Formula & System & Theory & Remark & Result \\
\hline
Ge(100)-(2×1), with one I on each dimer atom & etch step (*Ge)2(*GeI)GeI + HF(g) → (*Ge)2GeIF + *GeHI (HF breaking the Ge-Ge dimer bond), 1.28 nm² cell & HSE06-D3(BJ)//r²SCAN+rVV10 with a ωB97M-V cluster correction & r2SCAN+rVV10 missed its lab check on barriers; a lower path may exist & activation barrier (from the adsorbed state) 2.39 eV; transition-state energy (relative to the separated reactants) 2.19 eV; reverse barrier 1.38 eV \\
bare α-quartz SiO2(0001), closed by siloxane bridges & etch step (*O)3SiF + HF(g) + H2O(g) → (*O)2SiF2 + *OH + H2O(g) (HF breaking the Si-O back bond, with H2O as the proton's relay; once the site has reacted with 1 HF), 1.44 nm² cell & HSE06-D3(BJ)//r²SCAN+rVV10 with a ωB97M-V cluster correction & r2SCAN+rVV10 missed its lab check on barriers & activation barrier (from the adsorbed state) 0.63 eV; transition-state energy (relative to the separated reactants) -0.13 eV; reverse barrier (from the adsorbed products) 0.12 eV \\